When a near-interface V_Ga for Si3N4 on polar-face Al0.25Ga0.75N (distance into Al0.25Ga0.75N from interface 1 of 0.7 Å, interface 1 being the metal-polar (0001) face of Al0.25Ga0.75N against Si3N4, neighbours 4 N) is calculated with hybrid DFT (HSE06) (remark: one site in one model; this method missed its lab check), the vertical trap level above EV of Al0.25Ga0.75N, charge state -2 → -3 is 3.71 eV, the E_relax after vertical transition (-2 → -3) is 0.88 eV, the vertical trap level above EV of Al0.25Ga0.75N, charge state -3 → -2 is 2.09 eV, the E_relax after vertical transition (-3 → -2) is 0.74 eV and the mass-weighted distortion ΔQ (-2/-3) is 1.3 amu^½ Å.